With r2SCAN+rVV10, we obtain for the VNb$_{3}$ (331) surface (#225) a surface energy of 2.71 J/m2.
Calculations on the (210) surface of CsPb26Se26F (Fm-3m) with r²SCAN yield a surface energy of 0.27 J/m2.
Calculations on the Nb$_{2}$MgO$_{6}$ (311) surface (#60) with r²SCAN yield a surface energy of 1.09 J/m2.
With r²SCAN, we obtain for the V$_{3}$O (201) surface (#12) a surface energy of 2.17 J/m2.
With r²SCAN, we obtain for the (100) surface of Ba2AuI3 (P21/m) a surface energy of 0.20 J/m2.
Calculations on the Ti$_{3}$Sr$_{4}$GeO$_{12}$ (211) surface (#229) with r²SCAN (remark: may be polar) yield a surface energy of 2.17 J/m2.
Calculations on the NbAc$_{2}$LiO$_{6}$ (10$\bar{1}$) surface (#14) with r²SCAN yield a surface energy of 0.93 J/m2.
Calculations on the HfCeCaPN$_{5}$ (011) surface (#69) with r²SCAN yield a surface energy of 1.22 J/m2.
Calculations on the GaCuBa (110) surface (#12) with r²SCAN yield a surface energy of 0.51 J/m2.
Calculations on the (211) surface of Nb3Ir (P4/mmm) with r²SCAN yield a surface energy of 2.49 J/m2.
Calculations on the Al$_{3}$C$_{3}$N$_{7}$ (02$\bar{2}$1) surface (#146) with r²SCAN yield a surface energy of 0.81 J/m2.
With r²SCAN, we obtain for the Pt$_{6}$La$_{4}$O$_{19}$ (111) surface (#201) a surface energy of 1.32 J/m2.
Calculations on the VTi$_{3}$O$_{6}$ (11$\bar{2}$0) surface (#146) with r²SCAN yield a surface energy of 1.56 J/m2.
With r²SCAN, we obtain for the NiLu (101) surface (#62) (spin polarisation off) a surface energy of 1.42 J/m2.
Calculations on the (120) surface of Li2MgNi2CuAs3 (Amm2) (no spin) with r²SCAN yield a surface energy of 0.94 J/m2.
With r²SCAN, we obtain for the Os$_{2}$NbTa$_{2}$ (107) surface (#139) a surface energy of 2.63 J/m2.